DFT results

Crystal & Space group & Theory & Magnetic moment [μ_B/atom] \\
\hline
MnPd10 & C2/m, no. 12 & WC & 0.47 \\